| crystal | method | remark | result |
|---|---|---|---|
| the gas-phase ligand exchange MoO2(C2H5)Br + Zn(C2H5)2 → MoO2(C2H5)2 + Zn(C2H5)Br | PBE0-D3(BJ) on a saddle from the learned potential OrbMol-v2 | not checked against measurements; DFT didn't confirm this saddle | relative electronic energy ΔE of the singlet TS (separated reactants as zero) -27.5 kJ mol⁻¹ |
| protonolysis reaction WO(NH2)Cl3(g) + NH3(g) → WO(NH2)2Cl2(g) + HCl(g) | ωB97M-V on a saddle from the learned potential OrbMol-v2 | not checked against measurements; DFT didn't confirm this saddle | relative electronic energy ΔE of the singlet TS (separated reactants as zero) 10.4 kJ mol⁻¹ |
| RhH(PF3)3 + H2 → RhH3(PF3)3 (gas phase, oxidative addition) | r²SCAN-D4 on a saddle from the learned potential OrbMol-v2 | not checked against measurements; DFT didn't confirm this saddle | electronic energy of the transition structure in step 1 of the 2-step singlet mechanism referenced to the isolated reactants -10.3 kJ mol⁻¹ |